crystal	space group	case	functional	remark	energy relative to the P3m1 order with 8% unlike pairs [meV/atom]
trigonal Nb₂SSe₂Te	P3m1	ordered P3m1 structure with 19% unlike-atom pairs	LDA	doubtful: it includes the strain energy of another functional's geometry	0.662